DFT results

- a-InGaZnO4 cooled at a rate of 3 × 10¹² K/s, O atom (bonded to 3 In and 1 Ga; 3.32 Å from the defect) at an O vacancy (charge +2; the missing O was bonded to 3 In; nearest metals In at 1.9 Å, In at 2.3 Å, In at 2.3 Å, Ga at 3.0 Å and Ga at 3.5 Å): DFT (r2SCAN) (remark: not checked against measurements; a learned potential made the glass; without the cell's charged background, about 0.2 eV higher per unit of positive charge; with the core hole its sign may differ) O 1s XPS binding energy shift (initial-state approximation) referenced to the mean of all O sites in the defect-free film -0.08 eV, change in the atom's initial-state O 1s binding energy on introducing the defect -0.07 eV